{"compound": "W4MoN5", "space_group": "P-6m2", "system": "neutral Mo vacancy, 40-atom cell, from the pure elements", "method": "rev-vdW-DF2", "remark": "doubtful: it includes the strain energy of another functional's geometry", "defect formation energy [eV]": -0.9}
{"compound": "Zr3Sn", "space_group": "Fm-3m", "system": "v(Sn)^0, 32-atom cell, Zr-rich", "method": "r2SCAN+SOC", "remark": "doubtful: it includes the strain energy of another functional's geometry", "defect formation energy [eV]": 2.8}
{"compound": "TiMoSe4", "space_group": "P-6m2", "system": "neutral Ti vacancy, 24-atom cell, from the pure elements", "method": "PBE+D3(BJ)", "defect formation energy [eV]": 4.7}
{"compound": "Mg2Zn3O5", "space_group": "R3m", "system": "neutral Mg interstitial, 30-atom cell, from the pure elements", "method": "PW91", "remark": "doubtful: it includes the strain energy of another functional's geometry", "defect formation energy [eV]": 0.7}
{"compound": "WMoTe4", "space_group": "P-6m2", "system": "Te(W)^0, 24-atom cell, from the pure elements", "method": "SevenNet-l3i5 (machine-learned potential)", "remark": "doubtful: it includes the strain energy of another functional's geometry", "defect formation energy [eV]": 2.0}
{"compound": "Hf5ZrN6", "space_group": "P2/m", "system": "O(i)^0, 24-atom cell, from the pure elements", "method": "vdW-DF2", "remark": "doubtful: it includes the strain energy of another functional's geometry", "defect formation energy [eV]": 0.9}
{"compound": "SnSiC2", "space_group": "P3m1", "system": "v(Si)^0 (site 1 of 3), 36-atom cell, from the pure elements", "method": "PET-OMat-S (machine-learned potential)", "defect formation energy [eV]": 6.5}
{"compound": "Ga2AlAs3", "space_group": "P21", "system": "neutral Ga vacancy (site 1 of 2), 24-atom cell, from the pure elements", "method": "r2SCAN+D4", "remark": "doubtful: it includes the strain energy of another functional's geometry", "defect formation energy [eV]": 3.8}
{"compound": "beta-NaS", "space_group": "P63/mmc", "system": "neutral Na vacancy (site 2 of 2), 32-atom cell, Na-rich", "method": "DFT-PBE", "remark": "doubtful: it includes the strain energy of another functional's geometry", "defect formation energy [eV]": 2.4}
{"compound": "Ti2VCN2", "space_group": "P3m1", "system": "Va(N)^0 (next to 6 Ti), 24-atom cell, from the pure elements", "method": "DFT-PBE", "remark": "doubtful: it includes the strain energy of another functional's geometry", "defect formation energy [eV]": 2.5}
{"compound": "Na2BrCl", "space_group": "P4/mmm", "system": "neutral Li interstitial, 32-atom cell, from the pure elements", "method": "PW91", "defect formation energy [eV]": 1.6}
{"compound": "Si2CGe", "space_group": "P-4m2", "system": "C(Ge)^0, 32-atom cell, from the pure elements", "method": "revPBE+D3(BJ)", "remark": "doubtful: it includes the strain energy of another functional's geometry", "defect formation energy [eV]": -0.5}
{"compound": "Cs2PdI6", "space_group": "Fm-3m", "system": "v(Pd)^0, 36-atom cell, from the pure elements", "method": "DFT-PBEsol", "defect formation energy [eV]": 3.0}
{"compound": "TaMoSe3Te", "space_group": "P3m1", "system": "Se(i)^0, 24-atom cell, from the pure elements", "method": "rVV10", "defect formation energy [eV]": 2.3}
{"compound": "chalcopyrite zinc germanium diarsenide", "system": "v(Zn)^0, 32-atom cell, from the pure elements", "method": "DFT-PBE", "defect formation energy [eV]": 2.0}
{"compound": "RuGeS", "space_group": "Pmn21", "system": "neutral S interstitial, 24-atom cell, from the pure elements", "method": "MS2", "remark": "doubtful: it includes the strain energy of another functional's geometry", "defect formation energy [eV]": 3.8}
{"compound": "Ni3Zn2O8", "space_group": "P6_3mc", "system": "v(Zn)^0 (6-fold site), 26-atom cell, from the pure elements", "method": "WC", "remark": "doubtful: it includes the strain energy of another functional's geometry", "defect formation energy [eV]": 5.5}
{"compound": "ScTaB4", "space_group": "Pmmm", "system": "C(i)^0, 24-atom cell, from the pure elements", "method": "PET-MAD-S 1.6 (machine-learned potential)", "defect formation energy [eV]": 4.9}
{"compound": "In2Ga6Se5S3", "space_group": "P3m1", "system": "v(Se)^0 (site 5 of 5), 48-atom cell, from the pure elements", "method": "PBE+D3(BJ)", "defect formation energy [eV]": 2.8}
{"compound": "InGa3O6", "space_group": "Cm", "system": "v(O)^0 (site 4 of 6), 30-atom cell, from the pure elements", "method": "PBEsol+D3", "remark": "doubtful: it includes the strain energy of another functional's geometry", "defect formation energy [eV]": 4.5}
{"compound": "Ge3Si3N8", "space_group": "Pm", "system": "neutral N vacancy (site 6 of 8), 28-atom cell, from the pure elements", "method": "rVV10", "remark": "doubtful: it includes the strain energy of another functional's geometry", "defect formation energy [eV]": 3.0}
{"compound": "CoNi3Si8", "space_group": "Cmmm", "system": "v(Ni)^0 (site 2 of 2), 24-atom cell, from the pure elements", "method": "PET-OMat-S (machine-learned potential)", "defect formation energy [eV]": 2.6}
{"compound": "Ti4Si3Ge", "space_group": "P2/m", "system": "v(Ti)^0 (site 2 of 5), 32-atom cell, from the pure elements", "method": "PET-OMAD-S (machine-learned potential)", "defect formation energy [eV]": 1.4}
{"compound": "GaAlN2", "space_group": "P3m1", "system": "Ga(i)^0, 36-atom cell, from the pure elements", "method": "WC", "remark": "doubtful: it includes the strain energy of another functional's geometry", "defect formation energy [eV]": 8.7}